When cleavage through a sheet of Ta on Mo sites in the (100) plane of Mo (Im-3m) (2.52 Ta per nm² or 1 per 4 primitive cells of the plane, neutral cell, cut between atomic planes 1.58 Å apart) is calculated with r2SCAN meta-GGA (remark: may be of another magnetic state; r2SCAN probably overstates the clean faces' magnetism), the decohesion energy without relaxation at a separation of 2.2 Å beyond the equilibrium interplanar spacing is 6.447 J/m2 and the unrelaxed cleavage energy at full separation is 7.634 J/m2.